| Compound | Space group | Case | Functional | Remark | Quadrupole coupling eQVzz/h of ³³S [MHz] | Net spin on the atom (in its Voronoi cell) [electrons] |
|---|---|---|---|---|---|---|
| β-Ga₂O₃ | No. 12 | defect pair of a carbon-for-oxygen substitution and a sulfur-for-oxygen substitution, charge +1, spin 1/2, on the O site with 3 Ga at a mean 1.91 Å and the O site with 3 Ga at a mean 1.91 Å, about C1 symmetry, nucleus: S with 1 C at 1.75 Å and 2 Ga at 2.23 to 2.35 Å, part of the defect, 1.75 Å from the atom with the most spin | DD-PBE0 on HSE06 geometries | this charge is never the stable one | -22.4 | 0.113 |